Calculated properties

* Cu2HfTe3 (C2/m), (40-1) surface, ending in Te over Cu: r2SCAN meta-GGA mean tensile surface stress (τ$_{11}$ + τ$_{22}$)/2 0.1 N/m